DFT results

We ran r2SCAN+rVV10 on the band of the antisymmetric Si-H stretch of SiH3 bonded to Si (2 modes per cell) at the reacting site after the step SiH4(g) → SiH3* + H* (at two neighbouring top atoms (bare Si and bare Si)) on otherwise H-covered Si(111) (1.2 nm² cell) (remark: the product may have lower forms) and found that its harmonic band position averaged over modes with intensities as weights is 2212 cm⁻¹, its band position with Morse anharmonic correction is 2135 cm⁻¹ and its ω$_{harm}$ (D in place of H) is 1598 cm⁻¹.
When the band of the rock of CH3 bonded to Si (2 modes per cell) at the reacting site after the step O-H* + SiMe2(NMe2)2 → O-SiMe(NMe2)2* + CH4 on a-SiO$_2$ with 4.1 surface OH sites per nm² (lateral cell size 1.5 nm²) is calculated with r2SCAN+rVV10 (remark: such values missed their lab check in r2SCAN+rVV10; one small patch, and a learned potential made the glass; the product may have lower forms), the harmonic band position averaged over modes with intensities as weights is 801 cm⁻¹.